Calculated properties

ωB97M-V/SMD//B3LYP-D4 gives water attack that cleaves the Mo–N bond of the oxidized molybdenum nitride surface model MoO₂(OH)-NHMoO₂OH in an aqueous medium (model with 3 extra explicit waters, bond hydrolysis in pure water) (remark: this method missed its lab check; includes the metal's uptake of water; the metal may hold too few waters; forms with a further bridge, which can be much lower, were left out) a Gibbs energy of the reactant complex relative to the separated reactants (25 °C) of -22.6 kJ/mol, a Gibbs energy of the transition state relative to the separated reactants (Mo-N breaks, 25 °C) of 1.1 kJ/mol and a Gibbs energy of the product complex relative to the separated reactants (25 °C) of -81.8 kJ/mol.